First-principles data

| crystal | space group | system | method | result | measured |
|---|---|---|---|---|---|
| monoclinic gallium selenide (GaSe) | C2/m, No. 12 | - | r2SCAN+rVV10 | bulk over shear modulus 1.63; longitudinal sound speed 3.22 km/s; transverse sound speed 1.87 km/s; mean sound speed 2.07 km/s; Debye temperature 212 K; minimum lattice thermal conductivity 0.46 W/(m K) | GaSe (hexagonal, P63/mmc): Debye temperature = 190 K (at 0 K) |
| YMg3Cu | Cmmm | - | r²SCAN | colour CIELAB (L*) 86; colour CIELAB (a*) 0.00; colour CIELAB (b*) 6; colour CIELAB (C*) 6 | - |
| monoclinic Li<sub>4</sub>FeGeO<sub>6</sub> | C2, No. 5 | - | r2SCAN+U shifted to the HSE06 gap | refractive index at 589 nm (at 43° from c) 1.74; refractive index at 589 nm (along b) 2.02; refractive index at 589 nm (at 25° from a) 2.42 | - |
| monoclinic ordered LiBr<sub>0.2</sub>Cl<sub>0.8</sub> | C2/m, No. 12 | - | r²SCAN | mean Bader basin volume (Li) 3.7 Å³; mean Bader basin volume (Br) 34.5 Å³; mean Bader basin volume (Cl) 30.5 Å³ | - |
| C8H8N2O2 | P-1 | - | r2SCAN+rVV10 | electron mass (at 10° from [10−1]) 0.93 m_e; electron mass (at 10° from the normal to the ac plane) 4.7 m_e; electron mass (at 7° from [101]) 8.5 m_e | - |
| monoclinic Ba<sub>6</sub>P<sub>2</sub>N | P2<sub>1</sub>/c, No. 14 | - | r2SCAN+rVV10 | mean Bader charge (Ba) 0.97 e; mean Bader charge (P) -1.94 e; mean Bader charge (N) -1.81 e | - |
| LiHgNpO5 | C2/c | - | r2SCAN shifted to the HSE06 gap | computed onset above band gap 0.11 eV; onset of direct absorption at 10 per μm 3.36 eV; direct absorption at 589 nm 0.00 per μm; efficiency of an ideal solar cell 0.5 μm thick by direct absorption 6.3 % | - |
| tetragonal Ti<sub>2</sub>TaRh<sub>3</sub> | P4/mmm, No. 123 | - | r²SCAN | unscreened plasma energy of free electrons 5.00 eV; least unscreened plasma energy over polarisations 4.80 eV; lowest plasmon 12.09 eV; sunlight absorbed by an opaque piece 40 %; daylight through a 10 nm film 19 %; width of hyperbolic range 0.00 eV | - |
| cubic Li<sub>2</sub>CdSn | F-43m, No. 216 | - | r²SCAN | absorption of a small sphere in water (400 to 700 nm) 7.3 μm²/μm³; absorption of a small sphere in water (700 to 1350 nm) 2.5 μm²/μm³ | - |
| orthorhombic BaMoF<sub>5</sub> | P2<sub>1</sub>2<sub>1</sub>2<sub>1</sub>, No. 19 | - | r2SCAN+U | volume 14.8 Å³/atom | - |
| Mg2CoIrP2 | Ibam | 193Ir Mössbauer spectrum | r²SCAN | isomer shift against Ir metal (Ir) -0.67 mm/s | - |
| orthorhombic AgTeO<sub>4</sub> | Cccm, No. 66 | - | r²SCAN | volume 14.5 Å³/atom | - |